When a C atom (in C12H31MoN4; bonded to 3 H and C; one of 6 alike) of reacted Mo(NtBu)2(NMe2)2 (turned into C12H31MoN4 (with H from the slab, on O)) on amorphous SiO₂ with 4.1 OH groups/nm² (at a coverage of 0.34/nm²) is calculated with HSE06 ΔSCF on r²SCAN+rVV10 geometries (remark: not checked against measurements; one small patch, and a learned potential made the glass; the surface is metastable, as it has a lower form; other products may be lower), the core-level C 1s binding-energy shift (relative to C bonded to 3 H and C in gaseous Mo(NtBu)2(NMe2)2) is -0.05 eV.